First-principles data

[r²SCAN+rVV10] sulvanite-type Cu3VTe4 [P-43m]: mean atomic volume = 25 Å³ per atom
[r²SCAN+rVV10] Ca₂Hg₂N [R-3m, rhombohedral]: bulk modulus B = 49 GPa